Simulation summary

We ran DFT (PBEsol) on substitutional Al on the Si site in ordered Ge₀.₅Si₀.₅O₂ [Cmmm, #65] (1 in 4) and found that its energy of substitution is 1.0 eV.

We ran DFT-LDA on I substituting for Te (site 2 of 6) in InSb3Te6 [R3m] (1 in 24) (remark: doubtful: it includes the strain energy of another functional's geometry) and found that its energy of substitution is -0.5 eV.

We ran PET-OMat-S (machine-learned potential) on substitutional As on the S site in ordered ZnS₀.₅Se₀.₅ [R3m, #160] (1 in 7) and found that its energy of substitution is 1.9 eV.

When substitutional In on the Si site in trimolybdenum silicide [Fm3̄m, #225] (1 in 8) is calculated with MS2 (remark: doubtful: it includes the strain energy of another functional's geometry), the energy of substitution is 1.7 eV.

When substitutional Mg on the Li site (site 2 of 2) in Li₂TaNbO₆ [R3, #146] (1 in 8) is calculated with DFT (PBEsol), the energy of substitution is 0.1 eV.

We ran r2SCAN meta-GGA on substitutional Sb on the As site (site 2 of 5) in ordered In₀.₂Ga₀.₈As [Cm, #8] (1 in 15) (remark: doubtful: it includes the strain energy of another functional's geometry) and found that its energy of substitution is 0.8 eV.

We ran DFT (PBE) on B substituting for C in Nb2CAl [R-3m] (1 in 7) and found that its energy of substitution is 0.3 eV.

We ran DFT-LDA on substitutional O on the N site in calcium nitride chloride [P3̄m1, #164] (1 in 9) (remark: doubtful: it includes the strain energy of another functional's geometry) and found that its energy of substitution is -2.6 eV.